Simulation summary

Q: What does r²SCAN give for BaCu10Y in Pmmm?
A: The density is 7.66 g/cm³, the energy above competing phases is 35 meV/atom, the cohesive energy is 3.83 eV/atom and the states at Fermi level is 0.46 per eV per atom.

Task: estimate the r²SCAN result for Au2Li3Mg in C2/m.
Answer: density 7.50 g/cm³, energy above competing phases 26 meV/atom, cohesive energy 2.67 eV/atom and states at Fermi level 0.31 per eV per atom

Task: estimate the r2SCANh result for DyNO4 in Aem2.
Answer: density 5.30 g/cm³ and energy above competing phases 12 meV/atom

Q: What does r2SCAN+rVV10 give for osarsite (OsAsS) in P21/c?
A: The density is 10.11 g/cm³, the energy above competing phases is -45 meV/atom and the cohesive energy is 5.37 eV/atom.
As measured, it has a density of 10.03 g/cm³ (arsenopyrite type, 298 K, X-ray density).

Q: What does r²SCAN give for CaGe2O5 in Cmce?
A: The density is 5.05 g/cm³, the energy above competing phases is 100 meV/atom and the cohesive energy is 5.19 eV/atom.
Experiment gives CaGe2O5 (phase not stated) a density of 4.86 g/cm³.

Task: estimate the r2SCAN+U result for O4TiV2 in Imma.
Answer: density 4.59 g/cm³ and energy above competing phases 56 meV/atom

Q: What does r²SCAN give for beta-Ca2SiO4 in P21/c?
A: The density is 3.33 g/cm³, the energy above competing phases is 14 meV/atom and the cohesive energy is 6.20 eV/atom.
In experiments on Ca2SiO4 (P21/c), the density is 3.338 g/cm³ (larnite, β, 298 K, X-ray diffraction).

Q: What does r²SCAN give for Ca4F6O in P4_2/nmc?
A: The density is 3.05 g/cm³, the energy above competing phases is 26 meV/atom and the cohesive energy is 5.53 eV/atom.

Task: estimate the r²SCAN result for Co2In9Sr in P6/mmm.
Answer: density 7.38 g/cm³, energy above competing phases 22 meV/atom, cohesive energy 2.89 eV/atom and states at Fermi level 0.21 per eV per atom

Task: estimate the r²SCAN result for Co9Si2Tb in I4_1/amd.
Answer: density 8.45 g/cm³, energy above competing phases 98 meV/atom and states at Fermi level 0.72 per eV per atom

Q: What does r²SCAN give for Pd4Y3 in R-3?
A: The density is 7.98 g/cm³, the energy above competing phases is -8 meV/atom, the cohesive energy is 5.04 eV/atom and the states at Fermi level is 0.39 per eV per atom.

Task: estimate the r²SCAN result for HfGeSe in P4/nmm.
Answer: density 9.74 g/cm³, energy above competing phases -30 meV/atom, cohesive energy 5.33 eV/atom and states at Fermi level 0.11 per eV per atom
In experiments on it, the density is 9.8 g/cm³ (tetragonal, X-ray density from lattice parameters).

Q: What does r²SCAN give for Cu2HgS4Si in I-42m?
A: The density is 5.23 g/cm³, the energy above competing phases is -2 meV/atom and the cohesive energy is 3.59 eV/atom.
Experimentally, Cu2HgS4Si (orthorhombic, Pmn21) has a density of 5.2271 g/cm³ (X-ray density).

Task: estimate the r²SCAN result for Mg2N4SiSn in I-4.
Answer: density 4.29 g/cm³, energy above competing phases 48 meV/atom and cohesive energy 4.70 eV/atom

Q: What does PBEsol give for Sc3SnB in Pm-3m?
A: The density is 4.50 g/cm³, the energy above competing phases is 26 meV/atom and the states at Fermi level is 0.29 per eV per atom.

Task: estimate the r²SCAN result for ordered Hf0.5Ti2.5N2 in C2/m.
Answer: density 6.68 g/cm³, energy above competing phases 77 meV/atom, cohesive energy 6.50 eV/atom and states at Fermi level 0.51 per eV per atom

Task: estimate the r²SCAN result for AlB3Sc in R-3m.
Answer: density 3.39 g/cm³, energy above competing phases 70 meV/atom, cohesive energy 5.78 eV/atom and states at Fermi level 0.21 per eV per atom

Task: estimate the r2SCAN+rVV10 result for ZnInAlTe4 in P2/m.
Answer: density 5.45 g/cm³, energy above competing phases 50 meV/atom and cohesive energy 3.05 eV/atom

Task: estimate the r²SCAN result for PtS in P4_2/m.
Answer: density 10.96 g/cm³, energy above competing phases 36 meV/atom and cohesive energy 4.83 eV/atom
In the lab, PtS (P42/mmc) shows a cohesive energy of 4.83 eV per atom. In the lab, PtS (cooperite, P42/mmc) shows a density of 10.254 g/cm³ (298 K, X-ray diffraction).

Task: estimate the r²SCAN result for Cr4Cu3Te8 in Imm2.
Answer: density 6.47 g/cm³, energy above competing phases 12 meV/atom, cohesive energy 3.28 eV/atom and states at Fermi level 0.22 per eV per atom

Task: estimate the r²SCAN result for FeRu8 in I4/mmm.
Answer: density 11.86 g/cm³, energy above competing phases 131 meV/atom, cohesive energy 5.98 eV/atom and states at Fermi level 0.96 per eV per atom

Task: estimate the r²SCAN result for Sc4Cd3Zn in P4/mmm.
Answer: density 5.76 g/cm³, energy above competing phases 4 meV/atom and states at Fermi level 0.79 per eV per atom

Q: What does r²SCAN give for C5Ti4W in I4/m?
A: The density is 7.15 g/cm³, the energy above competing phases is 4 meV/atom, the cohesive energy is 7.32 eV/atom and the states at Fermi level is 0.26 per eV per atom.

Q: What does r2SCAN+rVV10 give for AsPRu in P2/m?
A: The density is 7.34 g/cm³, the energy above competing phases is 40 meV/atom and the cohesive energy is 4.98 eV/atom.
Experiment gives AsPRu (loellingite, Pnnm) a density of 7.41 g/cm³ (298 K).